Computed values

r2SCAN+rVV10 run on a-Al2O3 (7.2 OH/nm²) after the reaction O-H* + Mo(NtBu)2(NMe2)2 → O-Mo(NtBu)2(NMe2)* + HNMe2, reaction Mo(NtBu)2(NMe2)* + H2 → MoH(NtBu)2* + HNMe2, surface cell area 2.22 nm² (remark: one patch of a glass that a learned potential made; the precursor's own reaction is doubtful; the slab has a lower form) finished: d_Mo-H (new bond, product state) = 1.73 Å
r2SCAN+rVV10 run on AlN(0001), with NH2 on three in four of the top Al atoms and NH3 on the rest, carrying the product of N-H* + MoO2Cl2 → N-MoO2Cl* + HCl, reaction MoO2Cl* + H2 → MoHO2* + HCl, 1.00 nm² cell (remark: the polar slab has an unscreened field; the precursor's own reaction is doubtful; the reference surface relaxed to a lower form) finished: d_Mo-H (new bond, product state) = 1.74 Å